Cd$_{6}$S$_{5}$Te [R3] (uniaxial [1$\bar{1}$00] strain of +0.5%) was studied in r2SCAN, where its electron effective mass equals 0.14 m_e.

Ba3Sr2CaO6 [C2] was studied in r2SCAN, where its directionally averaged hole effective mass (harmonic mean) equals 2.083 m_e.

Within PBEsol+DMFT, Zr2TiCu3 [P4/mmm] is found to have a largest screened d-shell local moment in the paramagnetic phase of 0.458 μ_B, a largest equal-time local magnetic moment of any d shell of 1.711 μ_B and a mass enhancement factor of 1.141.

Sb$_{4}$TeSe$_{3}$Cl$_{4}$ [P3m1] was studied in LDA, where its electron effective mass equals 0.21 m_e.

Within sX-LDA, SnGeO$_{4}$ [Cmmm] ((100) in-plane biaxial strain of +2.4%) is found to have a calculated band gap E$_{g}$ of 2.39 eV.

Within HSE06, ZnSrSi [P$\bar{6}$m2] is found to have a calculated band gap E$_{g}$ of 0.00 eV.

Within PBEsol, CuNi$_{5}$ [P$\bar{6}$m2] ((0001) in-plane biaxial strain of -0.75%) is found to have a V/N of 10.4 Å³ per atom.

Within r2SCAN, In$_{4}$IrSc$_{5}$ [P4/mmm] ((001) in-plane biaxial strain of +1%, no out-of-plane cell relaxation) is found to have a N(E) within ~0.2 eV of E$_{F}$ of 0.747 states/eV per atom, a ΔE vs. the undeformed cell of 1.691 meV per atom and an average of the two in-plane principal stresses (tension taken as positive) of 1.525 GPa.

NiBa$_{3}$O$_{4}$ [R$\bar{3}$c] (uniaxial [0001] strain of +2%) was studied in r2SCAN, where its V/N equals 18.6 Å³ per atom.

B$_{5}$PAs$_{3}$Sb [R3m] was studied in HSE06, where its length of lattice vector a equals 3.407 Å, its unit-cell edge length c equals 41.80 Å, its mass per unit volume equals 5.115 g cm⁻³, its average nearest-neighbor distance ⟨d$_{NN}$⟩ equals 2.048 Å, its smallest first-neighbour distance of arsenic equals 2.036 Å and its maximum first-shell bond length around arsenic equals 2.085 Å.

Al2W2O7 [C2/m] (at 10 GPa) was studied in PBEsol, where its V/N equals 10.2 Å³ per atom.

Within HSE06, Ni$_{4}$RuPt$_{3}$ [Pmm2] (remark: doubtful) is found to have a V/N of 13.3 Å³ per atom.

Al$_{3}$AgTi [P3m1] (under 20 GPa pressure) was studied in r2SCAN, where its volumetric change equals -14.12 %.

RbKZnSe [F-43m] was studied in r2SCAN, where its V/N equals 32.5 Å³ per atom.

Within TASK, HgPbCs$_{2}$Cl$_{6}$ [Fm$\bar{3}$m] (uniaxial [111] strain of -2.4%) is found to have a directionally averaged hole effective mass (harmonic mean) of 0.498 m_e.

chalcopyrite CdSiAs$_{2}$ [I$\bar{4}$2d] (under 4 GPa pressure) was studied in HSE06, where its calculated smallest direct gap equals 1.690 eV. Experiment gives CdSiAs2 (chalcopyrite, I-42d) at ambient pressure a band gap of 1.55 eV.

Within r2SCAN, MoTa2Nb4 [C2/m] is found to have a N(E) within ~0.2 eV of E$_{F}$ of 1.101 states/eV per atom.

Within r2SCAN, MgS [P6$_{3}$mc] (input structure in space group P63mc) is found to have a wavenumber of the lowest-lying optical phonon at the Brillouin zone centre (negative if imaginary) of 65.42 cm-1, a mean high-frequency relative permittivity of 3.760, a n$_{avg}$ (long-wavelength limit, mean over directions) of 1.939 and a n$_{e}$ − n$_{o}$ of 0.011. In the lab, MgS (Fm-3m) shows a refractive index of 2.271 (at 589 nm, 298 K). In the lab, MgS (rock-salt, Fm-3m) shows an electronic permittivity of 5.11.

Ca3Y [P4/nmm] was studied in optB88-vdW, where its N(E) within ~0.2 eV of E$_{F}$ equals 1.414 states/eV per atom.

Co$_{2}$RuW$_{2}$Si$_{4}$ [P3m1] was studied in r2SCAN, where its Voigt–Reuss–Hill shear modulus equals 94.04 GPa, its Young's modulus E in the Hill approximation equals 246.4 GPa, its elastic stiffness coefficient c$_{11}$ equals 354.3 GPa, its elastic stiffness coefficient c$_{12}$ equals 167.3 GPa and its elastic stiffness coefficient c$_{13}$ equals 131.5 GPa.

InPd$_{2}$RuMg$_{3}$Ge$_{2}$ [Amm2] was studied in HSE06, where its calculated band gap E$_{g}$ equals 0.00 eV.

GeSiC$_{3}$ [Imm2] (under 5 GPa pressure) was studied in GFN1-xTB (tight binding), where its N(E) within ~0.2 eV of E$_{F}$ equals 0.063 states/eV per atom.

InAl3N3Sb [Cm] was studied in PET-OMat-S (machine-learned potential), where its bulk elastic modulus equals 74 GPa.

Zn$_{5}$Hg$_{2}$S$_{4}$Se$_{3}$ [R3m] was studied in N12 (remark: doubtful: it includes the strain energy of another functional's geometry), where its enthalpy of formation equals -0.49 eV atom⁻¹.

CV2 [P-3m1] was studied in r2SCAN, where its bulk elastic modulus equals 238 GPa.

Within r2SCAN, HgHfS$_{2}$ [R$\bar{3}$m] is found to have a directionally averaged hole effective mass (harmonic mean) of 0.853 m_e.

An atomically thin sheet of GaB$_{3}$N$_{2}$P$_{2}$ was studied in r2SCAN, where its calculated band gap E$_{g}$ equals 1.88 eV.

Within PBEsol, MgGeS$_{2}$ [P4/mmm] is found to have a V/N of 18.2 Å³ per atom.

Pb$_{3}$Cd$_{2}$ZnV [C2/m] (with the lattice vectors of VZnCd$_{2}$Ga$_{3}$) was studied in PBEsol+DMFT, where its largest screened d-shell local moment in the paramagnetic phase equals 1.592 μ_B, its largest equal-time local magnetic moment of any d shell equals 2.478 μ_B and its mass enhancement factor equals 2.217.

Within vdW-DF-C09, Fe$_{2}$CrS$_{4}$ [Cm] is found to have a calculated band gap E$_{g}$ of 0.00 eV.

Cd$_{3}$SbI$_{3}$ [Pm$\bar{3}$m] was studied in PBEsol, where its wavenumber of the lowest-lying optical phonon at the Brillouin zone centre (negative if imaginary) equals 19.97 cm-1.

Heusler Fe$_{2}$TiGe was studied in LDA, where its bulk elastic modulus equals 252 GPa.